According to HSE06 on r2SCAN geometries, an O atom (bonded to 2 In and 1 Ga; 3.90 Å from the defect) at interstitial H (charge -1; as a hydroxyl; nearest metals Ga at 2.4 Å, Ga at 2.5 Å, In at 2.7 Å, In at 2.7 Å and Ga at 2.7 Å) in amorphous indium gallium oxide with an atomic In:Ga ratio of 1:1 (remark: such values missed their lab check; a learned potential made the glass; metals trap two of the electrons, and in HSE06 such forms are almost never as stable as charge +1; includes a lasting rearrangement of the glass) has a ¹⁷O NMR quadrupolar coupling parameter C_Q of 5.81 MHz.
At the LAK on r2SCAN geometries level, an O atom (bonded to 4 In; 3.84 Å from the defect) at an O vacancy (charge 0; the missing O was bonded to 2 In and 2 Zn; nearest metals In at 1.7 Å, Zn at 2.2 Å, In at 2.4 Å, Zn at 2.6 Å and Zn at 3.3 Å) in amorphous indium zinc oxide with an atomic In:Zn ratio of 2:1 (remark: such values missed their lab check; a learned potential made the glass) shows a ¹⁷O NMR quadrupolar coupling parameter C_Q of -1.17 MHz.
At the DFT (r2SCAN) level, an O atom (bonded to 1 Ga and 3 Zn; 2.74 Å from the defect) at an O vacancy (charge +2; the missing O was bonded to 1 In, 1 Ga and 1 Zn; nearest metals In at 2.1 Å, Zn at 2.2 Å, Ga at 2.4 Å, Zn at 2.9 Å and Zn at 3.0 Å) in amorphous form of InGaZnO4 (remark: such values missed their lab check; a learned potential made the glass) shows a ¹⁷O NMR quadrupolar coupling parameter C_Q of -3.19 MHz and a quadrupolar asymmetry parameter η_Q of 0.26.
At the DFT (r2SCAN) level, an O atom (bonded to 2 In and 1 Ga; 2.86 Å from the defect) at an O vacancy (charge 0; the missing O was bonded to 1 Ga and 3 Zn; nearest metals Ga at 1.4 Å, Zn at 1.7 Å, Zn at 2.0 Å, Zn at 2.2 Å and In at 2.9 Å) in amorphous InGaZnO_x (In/Ga/Zn molar ratio 1/1/2) (remark: such values missed their lab check; a learned potential made the glass) shows a ¹⁷O NMR quadrupolar coupling parameter C_Q of 5.13 MHz and a quadrupolar asymmetry parameter η_Q of 0.55.
According to HSE06 on r2SCAN geometries, an O atom (bonded to 4 Zn; 2.37 Å from the defect) at an O vacancy holding one H (charge -1; as H on metal; the missing O was bonded to 1 In, 1 Ga and 2 Zn; nearest metals Zn at 1.4 Å, Ga at 1.6 Å, Zn at 2.3 Å, In at 2.4 Å and Ga at 3.4 Å) in amorphous InGaZnO_x (In/Ga/Zn molar ratio 1/3/2) (remark: such values missed their lab check; a learned potential made the glass; it may ionize in a larger cell; metals trap two of the electrons, and in HSE06 such forms are almost never as stable as charge +1; the sign means little, as η is near 1) has a ¹⁷O NMR quadrupolar coupling parameter C_Q of 2.97 MHz.
According to DFT (r2SCAN), an O atom (bonded to 3 In and 1 Zn; 2.90 Å from the defect) at an O vacancy holding one H (charge -1; as H on metal; the missing O was bonded to 2 In and 2 Zn; nearest metals In at 1.3 Å, In at 1.7 Å, In at 2.8 Å, Zn at 3.8 Å and Ga at 3.8 Å) in amorphous InGaZnO_x (In/Ga/Zn molar ratio 3/1/2) (remark: such values missed their lab check; a learned potential made the glass; metals trap two of the electrons, and in HSE06 such forms are almost never as stable as charge +1; the sign means little, as η is near 1) has a ¹⁷O NMR quadrupolar coupling parameter C_Q of 3.28 MHz and a quadrupolar asymmetry parameter η_Q of 0.94.
According to HSE06 on r2SCAN geometries, an O atom (bonded to 2 In and 2 Zn; to 2 In and 1 Zn without the defect; 3.90 Å from the defect) at interstitial H (charge -1; as a hydroxyl; nearest metals Ga at 2.4 Å, Zn at 2.5 Å, In at 2.6 Å, Zn at 2.7 Å and Ga at 3.1 Å) in amorphous In-Ga-Zn oxide (In:Ga:Zn = 2:1:1) (remark: such values missed their lab check; a learned potential made the glass; metals trap two of the electrons, and in HSE06 such forms are almost never as stable as charge +1; includes a lasting rearrangement of the glass) has a ¹⁷O NMR quadrupolar coupling parameter C_Q of 3.91 MHz.
According to HSE06 on r2SCAN geometries, an O atom (bonded to 3 Ga; 2.84 Å from the defect) at an O vacancy (charge 0; the missing O was bonded to 2 In and 2 Ga; nearest metals Ga at 1.5 Å, In at 1.9 Å, In at 2.3 Å, Ga at 2.5 Å and Ga at 3.4 Å) in amorphous indium gallium oxide with an atomic In:Ga ratio of 1:2 (remark: such values missed their lab check; a learned potential made the glass) has a ¹⁷O NMR quadrupolar coupling parameter C_Q of 6.30 MHz.
According to HSE06 on r2SCAN geometries, an O atom (bonded to 1 In, 2 Ga and 1 Zn; 2.92 Å from the defect) at an O vacancy holding two H (charge 0; as two H on metals; the missing O was bonded to 3 In; nearest metals In at 2.0 Å, In at 2.2 Å, In at 2.3 Å, Ga at 3.0 Å and Zn at 3.1 Å) in amorphous InGaZnO_x (In/Ga/Zn molar ratio 4/2/3) (remark: such values missed their lab check; a learned potential made the glass) has a ¹⁷O NMR quadrupolar coupling parameter C_Q of 2.09 MHz.
At the LAK on r2SCAN geometries level, an O atom (neighbours In at 2.09 Å (which has 4 O), In at 2.12 Å (5 O), In at 2.20 Å (7 O), In at 2.54 Å (5 O); 2.68 Å from the defect) at interstitial H (charge -1; as H on metal; nearest metals In at 1.9 Å, In at 1.9 Å, In at 2.7 Å, In at 2.7 Å and In at 3.4 Å) in amorphous form of In2O3 (remark: such values missed their lab check; a learned potential made the glass; usually not the lowest form at this charge; includes a lasting rearrangement of the glass) shows a ¹⁷O NMR quadrupolar coupling parameter C_Q of 1.93 MHz and a quadrupolar asymmetry parameter η_Q of 0.42.
At the DFT (r2SCAN) level, an O atom (bonded to 1 In and 3 Zn at 1.91 to 2.16 Å) (the 2nd highest in coupling of 3 such) in amorphous In-Zn oxide (In:Zn = 1:3) (defect-free, quenched sample 4) (remark: such values missed their lab check; a learned potential made the glass) shows a ¹⁷O NMR quadrupolar coupling parameter C_Q of 1.39 MHz and a quadrupolar asymmetry parameter η_Q of 0.21.
According to LAK on r2SCAN geometries, an O atom (bonded to 1 In, 1 Ga and 2 Zn; 2.34 Å from the defect) at an O vacancy holding two H (charge 0; as two H on metals; the missing O was bonded to 3 In and 1 Ga; nearest metals Ga at 1.8 Å, In at 2.3 Å, In at 2.7 Å, In at 2.7 Å and In at 3.4 Å) in amorphous InGaZnO_x (In/Ga/Zn molar ratio 3/1/1) (remark: such values missed their lab check; a learned potential made the glass) has a ¹⁷O NMR quadrupolar coupling parameter C_Q of -2.01 MHz.
According to LAK on r2SCAN geometries, an O atom (bonded to 2 In and 2 Zn; 3.96 Å from the defect) at an O vacancy holding two H (charge 0; as two H on metals; the missing O was bonded to 4 In; nearest metals In at 2.3 Å, In at 2.6 Å, In at 2.6 Å, In at 2.8 Å and Zn at 3.0 Å) in amorphous indium zinc oxide with an atomic In:Zn ratio of 1:2 (remark: such values missed their lab check; a learned potential made the glass) has a ¹⁷O NMR quadrupolar coupling parameter C_Q of -2.41 MHz.
According to HSE06 on r2SCAN geometries, an O atom (bonded to 1 In and 2 Zn; 3.93 Å from the defect) at interstitial H (charge +1; as a hydroxyl; nearest metals Zn at 2.4 Å, Zn at 2.5 Å, Zn at 2.5 Å, Zn at 2.6 Å and Zn at 2.7 Å) in amorphous In-Zn oxide (In:Zn = 1:5) (remark: such values missed their lab check; a learned potential made the glass; includes a lasting rearrangement of the glass; the sign means little, as η is near 1) has a ¹⁷O NMR quadrupolar coupling parameter C_Q of -3.46 MHz.
According to HSE06 on r2SCAN geometries, an O atom (bonded to 3 In at 2.03 to 2.12 Å) in amorphous InGaZnO_x (In/Ga/Zn molar ratio 10/1/1) (defect-free, quenched sample 3) (remark: such values missed their lab check; a learned potential made the glass) has a ¹⁷O NMR quadrupolar coupling parameter C_Q of -2.95 MHz.
According to DFT (r2SCAN), an O atom (bonded to 3 In and 1 Zn; to 2 In and 1 Zn without the defect; 3.82 Å from the defect) at an O vacancy holding one H (charge -1; as H on metal; the missing O was bonded to 3 In and 1 Zn; nearest metals Zn at 1.6 Å, In at 2.1 Å, In at 2.2 Å, In at 3.6 Å and In at 3.7 Å) in amorphous In-Ga-Zn oxide (In:Ga:Zn = 4:1:1) (remark: such values missed their lab check; a learned potential made the glass; it may ionize in a larger cell; metals trap two of the electrons, and in HSE06 such forms are almost never as stable as charge +1; includes a lasting rearrangement of the glass) has a ¹⁷O NMR quadrupolar coupling parameter C_Q of -2.09 MHz and a quadrupolar asymmetry parameter η_Q of 0.41.
According to DFT (r2SCAN), an O atom (bonded to 4 Zn; 3.05 Å from the defect) at an O vacancy holding one H (charge +1; as H on metal; the missing O was bonded to 1 Ga and 2 Zn; nearest metals Zn at 1.9 Å, Ga at 1.9 Å, Zn at 2.3 Å, Zn at 3.5 Å and In at 3.6 Å) in amorphous InGaZnO_x (In/Ga/Zn molar ratio 1/1/4) (remark: such values missed their lab check; a learned potential made the glass) has a ¹⁷O NMR quadrupolar coupling parameter C_Q of 1.31 MHz and a quadrupolar asymmetry parameter η_Q of 0.89.
According to HSE06 on r2SCAN geometries, an O atom (bonded to 1 Ga and 3 Zn; 2.71 Å from the defect) at an O vacancy holding two H (charge +2; as one H on metal and a hydroxyl; the missing O was bonded to 1 In, 1 Ga and 2 Zn; nearest metals Zn at 1.8 Å, Zn at 2.0 Å, Ga at 2.2 Å, In at 2.9 Å and Zn at 3.3 Å) in amorphous InGaZnO_x (In/Ga/Zn molar ratio 2/1/2) (remark: such values missed their lab check; a learned potential made the glass) has a ¹⁷O NMR quadrupolar coupling parameter C_Q of -3.86 MHz.
At the HSE06 on r2SCAN geometries level, an O atom (bonded to 2 In, 1 Ga and 1 Zn at 1.99 to 2.26 Å) in amorphous InGaZnO_x (In/Ga/Zn molar ratio 3/2/1) (defect-free, quenched sample 1) (remark: such values missed their lab check; a learned potential made the glass) shows a ¹⁷O NMR quadrupolar coupling parameter C_Q of 2.23 MHz.
At the HSE06 on r2SCAN geometries level, an O atom (bonded to 1 In, 1 Ga and 1 Zn; 2.21 Å from the defect) at an O vacancy (charge +2; the missing O was bonded to 1 In and 2 Ga; nearest metals Ga at 2.0 Å, In at 2.4 Å, Ga at 2.6 Å, Zn at 2.6 Å and In at 3.2 Å) in amorphous InGaZnO_x (In/Ga/Zn molar ratio 1/2/1) (remark: such values missed their lab check; a learned potential made the glass; includes a lasting rearrangement of the glass) shows a ¹⁷O NMR quadrupolar coupling parameter C_Q of 6.36 MHz.